Computed values

- ErAgS2 in I41md: r²SCAN electron eff. mass (ab plane) 0.34 m_e, effective mass of electrons along the crystallographic c axis 0.23 m_e
- rhombohedral Zr2Pt2Zn15 in R-3m: r²SCAN Zr 4d PDOS per atom integrated over occupied states 3.7, normalized first moment of the occupied Zr 4d projected density of states about EF -1.85 eV, Pt 5d PDOS per atom integrated over occupied states 9.3, normalized first moment of the occupied Pt 5d projected density of states about EF -3.38 eV, Zn 3d PDOS per atom integrated over occupied states 10, normalized first moment of the occupied Zn 3d projected density of states about EF -7.72 eV
- Sr2MgAsP in Cmc21: r2SCAN+rVV10 main component Vzz of the EFG tensor at Mg -1.06 ×10²¹ V/m², asymmetry parameter η of the Mg EFG tensor 0.72, Mg NQCC (absolute value) 5.09 MHz, position of the highest-frequency peak in the magnesium NQR spectrum 1.41 MHz, main component Vzz of the EFG tensor at As -7.24 ×10²¹ V/m², asymmetry parameter η of the As EFG tensor 0.88
- PdPtAuB in R3m: r²SCAN mean net atomic charge of Pd from Bader analysis 0.05 e, mean net atomic charge of Pt from Bader analysis -0.33 e, mean net atomic charge of Au from Bader analysis -0.15 e, mean net atomic charge of B from Bader analysis 0.43 e
- orthorhombic AcZn2AlSi in Imm2: r²SCAN E_form -0.44 eV/atom
- tetragonal Ca2Pd3Ga4Ge in P-4m2: r²SCAN second-order elastic constant C11 103 GPa, second-order elastic constant C12 62.1 GPa, second-order elastic constant C13 82.6 GPa, second-order elastic constant C33 130 GPa, second-order elastic constant C44 -0.1 GPa, second-order elastic constant C66 20.0 GPa
- cubic Mg10Ir19B16 in I-43m: r²SCAN second-order elastic constant C11 286 GPa, second-order elastic constant C12 177 GPa, second-order elastic constant C44 81.1 GPa
- tetragonal Y2RuF2 in I4/mmm: r²SCAN Bader volume averaged over Y sites 14.0 Å³, Bader volume averaged over Ru sites 30.5 Å³, Bader volume averaged over F sites 11.4 Å³
- MnOF in P41212: HSE06 theoretical energy gap 2.13 eV
- hexagonal SrMgZn in P-62m: r²SCAN Zn 3d PDOS per atom integrated over occupied states 10, normalized first moment of the occupied Zn 3d projected density of states about EF -7.29 eV
- tetragonal CrRu2Zn2 in I4/mmm: r²SCAN μ_0M_s 0.18 T, degree of spin polarisation at the Fermi energy 44 %
- orthorhombic MoFe6Al5 in Immm: r²SCAN 4d-projected local density of states at the Fermi level per eV per molybdenum atom 0.40, 3d-projected local density of states at the Fermi level per eV per iron atom 0.83, 3p-projected local density of states at the Fermi level per eV per aluminum atom 0.15